* Ga2O3 in Pnma: HISS (remark: doubtful: the cells may differ in a second way, such as a distortion that only some of them made, so their differences needn't come from the stated change) computed Eg^dir 4.623 eV; vs experiment: Ga2O3 (β, C2/m): smallest direct gap = 4.9 eV (ARPES)
* Mg6Ga2N in Fm-3m: DFT-LDA (remark: without LO-TO splitting) ω_max(Γ) 498 cm-1
* Au2AgZn in P4/mmm, under 16 GPa: HSE06 hybrid DFT mean atomic volume 15.1 A^3/atom
* NbW3S8 in R-3m: rVV10 elastic stiffness constant C33 59.81 GPa, elastic stiffness constant C44 10.00 GPa, highest zone-center phonon frequency of the computed cell 375.5 cm-1, Poisson's ratio (Hill) 0.249
* Ti3Rh3Ni2B in P-62m: r2SCAN meta-GGA mean density of states in a window of roughly ±0.4 eV centred on EF 0.431 states/eV per atom, highest zone-center phonon frequency of the computed cell 547.4 cm-1
* LaZn4 in I4/mmm, on the lattice of LaAu4: HSE12 mean density of states in a window of roughly ±0.2 eV centred on EF 0.256 states/eV per atom
* GaAl4As2P3 in I-4m2: DFT (PBEsol) (remark: doubtful) low-frequency dielectric constant 11.6
* RbKZnSn in P2_1/m, biaxial ε∥ = +1.2%, (001) plane: CHGNet 0.3.0+D3(BJ) (machine-learned potential) (remark: doubtful: it relaxed to a cell whose proportions differ from the given one's by over 8%) mean atomic volume 35.2 A^3/atom